| crystal | symmetry | system | theory | onset of the high-absorption region (α ≥ 10/μm) [eV] | 589 nm reflectivity [%] | refractive index at a wavelength of 589 nm | extinction coefficient at 589 nm | refractive index at a wavelength of 193 nm | extinction coefficient at 193 nm |
|---|---|---|---|---|---|---|---|---|---|
| Mg2Ge5ZnO8 | P4mm | at 1 GPa | rev-vdW-DF2 | 2.715 | 23.14 | 2.832 | 0.230 | 1.920 | 1.466 |
| CsRbLa2O4 | P-6m2 | - | DD-RSH-CAM | 6.627 | 8.645 | 1.833 | 0.000 | 2.265 | 0.094 |
| double perovskite Ca3WO6 | - | - | HSE06 hybrid DFT | 5.046 | 11.98 | 2.059 | 0.000 | 1.828 | 1.575 |
| MgInH5 | Immm | - | DFT (PBEsol) | 3.003 | 19.28 | 2.566 | 0.000 | 1.583 | 1.885 |
| Pb4O2TeSe | Amm2 | - | r2SCAN+rVV10 | 1.479 | 39.36 | 3.788 | 1.436 | 1.006 | 1.690 |
| SrHfPb2O6 | F-43m | on the lattice of CaHfPb2O6 | DD-RSH-CAM | 5.978 | 12.54 | 2.096 | 0.000 | 3.420 | 0.986 |
| PoBiBr | P3m1 | +1% uniaxial strain along [11-20] | PBE0 | 2.496 | 33.96 | 3.791 | 0.097 | 0.551 | 1.984 |
| Al3GaO4 | C2 | +2% biaxial strain in the (001) plane, other dimensions held | HSE06 hybrid DFT | 3.805 | 11.04 | 1.995 | 0.000 | 1.795 | 0.637 |
| Sr2AgO2I | R-3m | - | DD-r2SCANH | 4.928 | 10.11 | 1.932 | 0.000 | 2.227 | 0.906 |
| SnPbMg2Se2Te2 | P3m1 | - | TASK | 3.051 | 22.06 | 2.771 | 0.000 | 1.037 | 1.481 |
| CTe14 | R-3m | - | r2SCAN+D3(BJ) | 1.184 | 45.41 | 4.145 | 1.975 | 2.061 | 1.314 |
| InAl5As4P2 | P3m1 | at 6 GPa | TM | 3.031 | 29.98 | 3.420 | 0.003 | 1.369 | 2.838 |